Computed values

We ran PBE+U on vanadium(III) oxychloride (Pmmn, orthorhombic) and found that its calculated minimum direct band gap is 1.81 eV. When it is measured, the band gap is 2.0 eV.
We ran HSE06 with spin-orbit coupling on Tl6SI4 (P4/mnc, tetragonal) (using the r2SCAN-rVV10 relaxed structure) and found that its calculated minimum direct band gap is 1.78 eV. Measurements on Tl6SI4 (P4/mnc) find a band gap of 2.04 eV.
When KZn4B3O9 (P2/c, monoclinic) is calculated with HSEsol, the calculated minimum direct band gap is 4.76 eV.
We ran r2SCANh on V4Ag11KO16 (Pbca, orthorhombic) and found that its calculated minimum direct band gap is 1.97 eV.